Computed values

When L12 PtNi3 in No. 221 (ferromagnetic) is calculated with GW (G0W0 from PBEsol), the density of states within about 0.4 eV of the Fermi level is 1.479 states/eV per atom and the spin polarisation near the Fermi level is -62.56 %.
When L12 PuPd3 is calculated with PBEsol (remark: not the ground state), the net magnetic moment is 0.0 μB per atom.
When Ni3Fe2Co in No. 38 is calculated with PET-OMat-S (machine-learned potential), the shear modulus (Hill average) is 73.78 GPa, the Young's modulus (Hill average) is 189.5 GPa, the Poisson's ratio (Hill average) is 0.284, the longitudinal speed of sound in a polycrystal is 5.311 km/s, the transverse speed of sound in a polycrystal is 2.916 km/s and the elastic Debye temperature is 434.4 K.
When Pd6NiBi in No. 123 (uniaxial strain ε = +1% along [001]) is calculated with r²SCAN (remark: doubtful), the orbital moment of the most magnetic element is 0.062 μB, the energy relative to the unstrained cell is 0.285 meV/atom and the uniaxial stress, positive in tension is 0.573 GPa.
We ran HSE06 on KMnCl3 in Pm-3m (-3% biaxial strain in the (111) plane, other dimensions held) and found that its net magnetic moment is 0.0 μB per atom.
When In2Ga2SSe5 in No. 164 is calculated with HSE12 (remark: doubtful), the theoretical smallest direct gap is 0.943 eV.
When ordered In0.5Ga0.5N in No. 164 is calculated with LDA (remark: doubtful: it includes the strain energy of another functional's geometry), the formation energy is -0.1 eV per atom.
We ran r²SCAN on zinc sulphide (ZnS) in No. 156 (under biaxial strain of -2% in the (10-10) plane) and found that its mean electron effective mass is 0.20 electron masses. Measurements on unstrained ZnS (phase not stated) find an electron mass of 0.28 m_e (at Γ).
We ran PET-MAD-S 1.6+D3(BJ) (machine-learned potential) on Fr2ZrH6 in No. 164 and found that its volume is 20 Å³ per atom.
When TiAl5TaMn2 in Cm is calculated with PBEsol, the volume is 14 Å³ per atom.
We ran PBEsol on RbBrF in No. 139 and found that its mean electron effective mass is 1.01 electron masses.
When InGa2Al3As6 in No. 156 is calculated with AK13, the hole mass (harmonic mean over directions) is 0.370 m_e.
When SrNi3O4 in No. 123 is calculated with MS1 (remark: doubtful: it includes the strain energy of another functional's geometry), the formation energy is -1.4 eV per atom.
We ran r²SCAN on MgV2O5 in No. 63 (uniaxial strain ε = +1.2% along [001]) and found that its largest spin moment on one atom is 1.024 μB, its energy relative to the unstrained cell is 0.540 meV/atom and its uniaxial stress, positive in tension is 1.308 GPa.
We ran HSE06+D3(BJ) on HfTa2S2Se4 in No. 156 (under biaxial strain of +3% in the (0001) plane) and found that its density of states within about 0.2 eV of the Fermi level is 0.388 states/eV per atom.
We ran MS-B86bl on Hf2Mn4Al3 in No. 164 (↑↓↑↓ spin stacking of (11-20) planes) and found that its density of states within about 0.4 eV of the Fermi level is 0.687 states/eV per atom and its largest spin moment on one atom is 1.816 μB.